First-principles data

- ordered Hf₀.₂₅Zr₀.₂₅Ti₀.₅O₂ (space group C2/m), under biaxial strain of +1% in the (100) plane, other dimensions fixed: LAK mh* (harmonic average over directions) 2.002 m₀
- Ag1 La1 O2 (space group R3̄m), at the lattice parameters of KLaO₂: DFT-LDA mh* (harmonic average over directions) 0.966 m₀